First-principles data

F6 Pd1 Rb2 (Fm-3m), (111) surface, 4.9 Å thick film by r2SCAN+D3(BJ)-ATM -> electron affinity 4.36 eV
Zn3SeTe2 (P63mc), (10-10) surface, 10.9 Å film by r²SCAN -> electron affinity 3.61 eV
S1 Te1 W1 (R3m), 2D slab, 2L by LDA (remark: doubtful) -> electron affinity 3.33 eV
Cd1 S2 Se1 Zn2 (P63mc), (10-10) surface, 10.3 Å thick film by HSE06 -> electron affinity 3.74 eV
HgZn2O3 (Fdd2), (010) surface, 15.3 Å film by GGA-PBEsol -> electron affinity 5.39 eV
KAsF6 (C2/m), (001) surface, 4.2 Å film by GGA-PBEsol -> electron affinity 3.55 eV
MgCd2O3 (Cc), (010) surface, 5.2 Å film by HISS -> electron affinity 3.47 eV
wolframite-type nickel tungstate, (010) surface, 5.6 Å thick film by GGA-PBEsol (remark: not the ground state) -> electron affinity 6.50 eV
F6 In1 Ti1 Tl1 (Cm), (010) surface, 12.1 Å thick film by GGA-PBEsol -> electron affinity 4.00 eV
α-quartz germanium dioxide, (10-11) surface, 6.9 Å thick film by HISS -> electron affinity 5.23 eV
In1 O8 V2 Y1 (I-4m2), (100) surface, 10.5 Å thick film by r²SCAN -> electron affinity 4.66 eV
Cd1 Cl1 O2 Sb1 (P21/m), (110) surface, 6.6 Å thick film by r2SCAN+rVV10 -> electron affinity 3.54 eV
Li2ZrF6 (P-31m), (10-11) surface, 9.5 Å film by LDA -> electron affinity 3.64 eV
Co1 S3 Sb1 (C2/m), 2D slab, 2L by r²SCAN -> electron affinity 5.15 eV
Al1 Ba1 Ga1 Te4, (100) thin film, thickness ≈ 8 Å, indices referred to the ordered cell, S substituted for the outermost Te by LDA -> electron affinity 3.56 eV
ordered InP0.5Sb0.5, (110) thin film, ca. 9 Å thick, outermost phosphorus exchanged for nitrogen by HSE06 -> electron affinity 4.03 eV
Rb2NaRhBr6 (P-3m1), (10-10) surface, 12.7 Å film by GGA-PBEsol -> electron affinity 3.63 eV
Ga5 N2 P3 (Imm2), (100) surface, 7.1 Å thick film by r²SCAN -> electron affinity 3.83 eV
Cs2 H6 Si1 (Fm-3m), (110) surface, 5.9 Å thick film by HISS+SOC -> electron affinity 1.49 eV
In2Al2BAs5 (R3m), (11-20) surface, 6.0 Å film by r2SCAN+D3(BJ)-ATM -> electron affinity 4.49 eV
fluorite calcium fluoride, (311) surface, 4.9 Å thick film by SG4 -> electron affinity 1.21 eV
Ag1 Br4 H2 Rb1 (I222), (010) surface, 12.1 Å thick film by HLE16 -> electron affinity 2.89 eV
Li2CaI4 (C2/m), (110) surface, 13.0 Å film by GGA-PBEsol -> electron affinity 2.73 eV
As1 N1 Ti2 (R3m), (11-20) surface, 4.7 Å thick film by r2SCAN+D3(BJ) -> electron affinity 4.14 eV